Calculated properties

Within hybrid DFT (HSE06), a fluorine–arsenic defect pair (F_N–As_N) in hexagonal gallium(III) nitride (charge +1, spin 1/2, about C1 symmetry, nucleus: Ga with 2 N at 1.92 Å and 1 As at 2.28 Å, with the most spin) (remark: this charge is never the stable one; the isotropic part lacks core polarization) is found to have a gallium-69 hyperfine parameter along the principal axis of weakest coupling of 1213 MHz, an intermediate-magnitude principal value of the ⁶⁹Ga hyperfine tensor of 1213 MHz and a gallium-69 hyperfine parameter along the principal axis of strongest coupling of 1469 MHz.
Within hybrid DFT (HSE06), a zinc–lithium defect pair (Zn_Ga–Li_Ga) in β-gallia (space group C2/m, No. 12) (charge 0, spin 1/2, on the Ga site with 4 O at a mean 1.84 Å and the Ga site with 4 O at a mean 1.84 Å, about C1 symmetry, nucleus: Ga with 4 O at 1.83 to 1.86 Å, 3.2 Å from the atom with the most spin) (remark: the isotropic part lacks core polarization) is found to have a gallium-69 hyperfine parameter along the principal axis of weakest coupling of -39.8 MHz, an intermediate-magnitude principal value of the ⁶⁹Ga hyperfine tensor of -41.2 MHz and a gallium-69 hyperfine parameter along the principal axis of strongest coupling of -42.4 MHz.
A hydrogen–oxygen defect pair (H_i–O_As) in zinc-blende gallium(III) arsenide (charge +1, spin 1/2, about Cs symmetry, nucleus: Ga with 1 H at 2.26 Å and 3 As at 2.43 to 2.45 Å, with the most spin) was studied in hybrid DFT (HSE06) (remark: this charge is never the stable one; the isotropic part lacks core polarization), where its gallium-69 hyperfine parameter along the principal axis of weakest coupling equals 819 MHz, its intermediate-magnitude principal value of the ⁶⁹Ga hyperfine tensor equals 819 MHz and its gallium-69 hyperfine parameter along the principal axis of strongest coupling equals 1109 MHz.